Computed values

r2SCAN meta-GGA predicts that the (100) LaRhSn2 surface in Cmcm, orthorhombic (11.3-Å-thick slab) has a surface energy σ of 1.1 J m-2.
HSEsol predicts that Ag3AsSe4 in P-43m, cubic has a density of states within about 0.4 eV of the Fermi energy of 0.232 states/eV per atom.
PBEsol+DMFT gives Bi substituting for vanadium (Bi_{V}) in TiVO4 in Pmc21, orthorhombic (sublattice concentration 1/4) a largest persistent d-electron local moment in the paramagnet of 0.960 μB and a maximum short-time (τ = 0) d-shell moment of 1.598 μB.
DFT (PBEsol) gives a (11-20) film of BaSrCuGe (about 9 Å thick (on the ordered crystal's own axes), with Ca for the outermost Ba) a work function of 3.0 eV.